Simulation summary

LaNb2O8Y (C2) was studied in HSE06@PBE, where its theoretical bandgap equals 5.54 eV.
Within r²SCAN, the (11-20) facet of Al2InP3 (P3m1) (8.0 Å film) is found to have an ionization potential of 5.83 eV.
The (110) facet of cubic HgTe (F-43m) (4.6 Å film) was studied in GGA-PBEsol, where its ionization potential equals 5.01 eV. Experimentally, HgTe (F-43m) has an ionisation energy of 5.5 eV (photoelectric threshold).
Within PET-OMAD-S (machine-learned potential), the point defect Va_P (q = 0) (site 2 of 3) in ordered Ta0.4Nb0.6P (P-6m2) (30-atom cell, from the pure elements) is found to have a defect formation enthalpy ΔHf of 4.28 eV.
Within RPBE, the point defect C_N in MoN2Ta (P-3m1) (5.56% C) is found to have a DOS within ~0.4 eV of EF of 0.373 states/eV per atom.
Within LDA, the (11-20) facet of ordered Zr0.5Ti0.5N (R-3m) (7.8 Å film) (remark: doubtful: it includes the strain energy of another functional's geometry) is found to have a surface energy γ of 3.17 J m-2.
The (100) facet of LaLuO3 (P2_1/m) (11.9 Å film) was studied in GGA-PBE, where its ionization potential equals 5.25 eV.
Within MACE-MPA-0 (machine-learned potential), the (001) facet of orthorhombic perovskite BaS3Zr (7.0 Å film) is found to have a surface energy γ of 0.42 J m-2.
cubic F6GeRb2 (Fm-3m) was studied in GGA-PBE, where its E_form equals -2.75 eV atom⁻¹.
Within PET-OMAD-S (machine-learned potential), a neutral Te-on-Pt antisite (next to 6 Se) in a sheet of Pt2Se3Te (24-atom cell, from the pure elements) is found to have a defect formation enthalpy ΔHf of 1.42 eV.
The point defect Pb_Na in ClNa3O (Pm-3m) (1 in 24) was studied in MACE-MPA-0+D3(BJ) (machine-learned potential), where its substitution energy E_sub equals 2.31 eV.
CoFe5 (Cmmm) was studied in r²SCAN, where its DOS within ~0.2 eV of EF equals 0.533 states/eV per atom, its spin polarization near the Fermi level equals -52.46 % and its highest spin moment of any atom equals 2.804 μB.